Simulation summary

compound; space group; case; theory; remark; result
Mn5Si3; P6_3/mcm, hexagonal; +3% biaxial strain parallel to (0001); GGA-PBE; -; "density of states within about 0.4 eV of the Fermi energy 1.170 states/eV per atom; strain energy 30.02 meV per atom; mean in-plane stress (negative in compression) 13.74 GPa"
clinopyroxene MgGeO3; -; uniaxial [001] strain of +3.6%; GGA-PBEsol; doubtful; minimum first-shell distance around Ge 1.718 Å
K2Sn2AsSb; P3m1, trigonal; uniaxial [1-100] strain of -1%; LDA; doubtful: the gap is so narrow that the bands may be inverted; electron effective mass 0.54 m_e
GaAlAs2; R3m, rhombohedral; -0.8% biaxial strain parallel to (0001); GGA-PBEsol; -; "strain energy 1.560 meV per atom; mean in-plane stress (negative in compression) -1.312 GPa"
Sc5Ga2N7; R-3m, rhombohedral; +1.5% biaxial strain parallel to (0001); PET-OMat-S+D3(BJ) (machine-learned potential); -; "strain energy 7.046 meV per atom; mean in-plane stress (negative in compression) 6.881 GPa"
AlCNi3; Pm-3m, cubic; -; MACE-MPA-0 (machine-learned potential); -; volume 10.7 Å^3/atom
NbSi7C8; P3m1, trigonal; -1.5% biaxial strain parallel to (0001); GGA-PBEsol; -; "lattice parameter a 3.057 Å; cell length c 20.78 Å; theoretical density 3.808 g/cc; average nearest-neighbor distance ⟨dNN⟩ 1.882 Å; minimum first-shell distance around Si 1.867 Å; longest Si bond length in the first coordination shell 1.905 Å"
Ni2GaAs; Pmc2_1, orthorhombic; -; vdW-DF-cx; -; density of states within about 0.2 eV of the Fermi energy 0.377 states/eV per atom
ZrSi3C4; P3m1, trigonal; -; r²SCAN; -; "theoretical density 3.947 g/cc; average nearest-neighbor distance ⟨dNN⟩ 1.936 Å; lattice parameter a 3.183 Å; cell length c 21.43 Å; mean bond length between the Zr site and its 4 nearest neighbours 2.124 Å"
Rb2VNbO6; Fm-3m, cubic; -; GW (G₀W₀@PBE); -; calculated smallest direct gap 1.146 eV
LuLaFe4; F-43m, cubic; -; r2SCAN+rVV10; doubtful: it includes the strain energy of another functional's geometry; ΔHf 0.10 eV atom⁻¹
ScCu2InO4; P-3m1; -; GW (G₀W₀@PBE); -; calculated electronic band gap 1.59 eV